Computed values

optB88-vdW//rev-vdW-DF2 run on CH₃N(C)CHCN(CH)CH₃_ads on cobalt (0001) (remark: the same calculation in rev-vdW-DF2 missed its lab check) finished: ΔE_f (vs. CH₄(g), NH₃(g), H₂(g)) = 7.05 eV